First-principles data

Compound & Symmetry & Case & Functional & Remark & ²⁹Si principal hyperfine coupling constant (smallest in magnitude) [MHz] & ²⁹Si hyperfine parameter A_2 (principal values ordered by magnitude) [MHz] & Largest-magnitude principal component of A(²⁹Si) [MHz] \\
\hline
4H-silicon carbide & - & complex of boron replacing carbon and a silicon-on-carbon antisite defect (B_C–Si_C), 4H polytype, charge 0, spin 1/2, on the quasi-cubic site of C and the quasi-cubic site of C, about C1 symmetry, nucleus: Si with 4 Si at 2.16 to 2.20 Å, part of the defect, 2.95 Å from the atom with the most spin & HSE06 hybrid DFT & the isotropic part lacks core polarization & -10.4 & -12.6 & -103 \\
diamond cubic silicon & - & complex of a substitutional bismuth impurity and a silicon interstitial (Bi_Si–Si_i), charge 0, spin 1/2, about Cs symmetry, nucleus: Si with 3 Si at 2.29 to 2.34 Å and 1 Bi at 2.53 Å, part of the defect, 2.53 Å from the atom with the most spin & HSE06 hybrid DFT & the isotropic part lacks core polarization & 5.23 & 7.90 & 10.3 \\
sinoite (disilicon dinitride oxide) & - & chromium replacing silicon (Cr_Si), charge 0, spin 1, about C1 symmetry, nucleus: Si with 1 O at 1.62 Å and 3 N at 1.71 to 1.73 Å, 2.98 Å from the atom with the most spin, mean of 3 alike & HSE06 hybrid DFT & the isotropic part lacks core polarization & -8.78 & -9.02 & -11.9 \\
zinc-blende SiGe & F-43m & interstitial Zn, an ordered alloy, charge +1, spin 1/2, about Td symmetry, nucleus: Si with 4 Ge at 2.41 to 2.47 Å and 1 Zn at 2.50 Å, 2.5 Å from the atom with the most spin, mean of 4 alike & HSE06 hybrid DFT & the isotropic part lacks core polarization & -53.8 & -57.1 & -57.1 \\
HfZrO4 (HZO) & Pc, No. 7 & complex of gallium replacing hafnium and silicon replacing hafnium (Ga_Hf–Si_Hf), polar orthorhombic phase, Hf and Zr in alternate (001) planes, charge 0, spin 1/2, about C1 symmetry, nucleus: Si with 6 O at 1.74 to 1.91 Å, part of the defect, 1.74 Å from the atom with the most spin & HSE06 hybrid DFT & a lower, rearranged state exists; the isotropic part lacks core polarization & 32.2 & 34.3 & 35.4 \\
monoclinic HfO2 & P21/c & Si on Hf's site next to Sn on Hf's site, charge +1, spin 1/2, about C1 symmetry, nucleus: Si with 4 O at 1.64 to 1.67 Å, part of the defect, 2.84 Å from the atom with the most spin & HSE06 hybrid DFT & the isotropic part lacks core polarization & 14.9 & 16.3 & 17.2 \\
beta-Si3N4 & P63/m & Pd on Si's site, charge +1, spin 1/2, about Cs symmetry, nucleus: Si with 4 N at 1.71 to 1.75 Å, 3.13 Å from the atom with the most spin & HSE06 hybrid DFT & the isotropic part lacks core polarization & -3.77 & -3.97 & -8.09 \\